{"formula": "RbBr", "sg": "R3m, #160", "case": "fixed RbCl cell", "xc": "DFT-PBEsol", "directionally averaged hole effective mass (harmonic mean) [m_0]": 1.111}
{"formula": "RbKS", "sg": "Pnma, #62", "xc": "SCAN", "directionally averaged hole effective mass (harmonic mean) [m_0]": 1.807}
{"formula": "GaSiSbN4", "sg": "R3, #146", "xc": "TM", "remark": "doubtful: the cell isn't fully relaxed", "directionally averaged hole effective mass (harmonic mean) [m_0]": 1.506}
{"formula": "CSe2", "sg": "Cmce, #64", "xc": "r2SCAN+rVV10", "directionally averaged hole effective mass (harmonic mean) [m_0]": 1.053}